formula & symmetry & case & theory & remark & result \\
\hline
diamond cubic Si & Fd$\bar{3}$m, #227 & complex of a Bi substitutional and a S substitutional, q = 0, S = 1/2, approximate Cs symmetry & PBEsol on HSE06 geometries & probably depends on the cell's size & spin population summed over all Bi atoms 0.01 electrons; spin population summed over all S atoms 0.03 electrons; spin population summed over all Si atoms 0.96 electrons \\
bixbyite Y$_2$O$_3$ & - & Bi incorporated on the Y sublattice, charge state +1, total spin 1/2, Y site with CN = 6 (avg. Y–O 2.28 Å), point group ≈ S$_6$ & PBEsol on HSE06 geometries & this charge is never the stable one & spin population summed over all Bi atoms 0.17 electrons; spin population summed over all O atoms 0.79 electrons; spin population summed over all Y atoms 0.04 electrons \\
beta-Si$_3$N$_4$ & - & Bi incorporated on the Si sublattice, q = 0, S = 1/2, approximate Cs symmetry & r2SCAN on HSE06 geometries & this charge is never the stable one & spin population summed over all Bi atoms 0.21 electrons; spin population summed over all N atoms 0.75 electrons; spin population summed over all Si atoms 0.04 electrons \\